Simulation summary

Calculations on an O dopant on a N site (O_N) (next to 1 Al and 3 Ga) in ordered Ga1.5Al0.5NP [P3m1] (substitution level 1/8) with SCAN (remark: doubtful: it includes the strain energy of another functional's geometry) yield an energy of substitution of -1.74 eV.

With HSE06, we obtain for a Zr dopant on a Ti site (Zr_Ti) in Al16Pt7Ti6 [Fm-3m] (substitution level 1/6) an energy of substitution of -0.58 eV.

With rev-vdW-DF2, we obtain for Se substituting for Te (site 1 of 4) in TiMoTe4 [P-3m1] (1 in 24) an energy of substitution of -0.72 eV.

With PBEsol, we obtain for a Ga dopant on an Al site (Ga_Al) in Al2As4Sr3 [C2/c] (substitution level 1/8) an energy of substitution of 0.42 eV.

With r2SCAN+rVV10, we obtain for a Br dopant on a Se site (Br_Se) in S4Se2Zr3 [P-3m1] (substitution level 1/14) an energy of substitution of -0.38 eV.

Calculations on a Ga dopant on an Au site (Ga_Au) (7-fold site) in Au4SbSn2 [P2_1/m] (substitution level 1/16) with HSE06 yield an energy of substitution of 0.21 eV.

With r2SCAN+SOC, we obtain for Sb substituting for Zr (6-fold site) in Zr3AlC2 MAX phase [P63/mmc] (1 in 18) an energy of substitution of 7.26 eV.

With HSE06, we obtain for Se substituting for O (next to 1 W) in wolframite-type MgWO4 [P2/c] (1 in 16) an energy of substitution of 5.18 eV.

Calculations on a Sr dopant on a Mo site (Sr_Mo) in MoP [P3m1] (substitution level 1/18) with PBEsol (remark: doubtful) yield an energy of substitution of 3.49 eV.

Calculations on Au substituting for Zn in Ti2TaZn6 [P6/mmm] (1 in 18) with BEEF-vdW (remark: doubtful: it includes the strain energy of another functional's geometry) yield an energy of substitution of -0.14 eV.

Calculations on an In dopant on a Ga site (In_Ga) in Al2GaSb3 [P2] (substitution level 1/4) with N12 (remark: doubtful: it includes the strain energy of another functional's geometry) yield an energy of substitution of 0.26 eV.

With LDA, we obtain for Cl substituting for S (2-fold site) in SbAsS3 [Pnma] (1 in 24) (remark: doubtful: it includes the strain energy of another functional's geometry) an energy of substitution of 0.59 eV.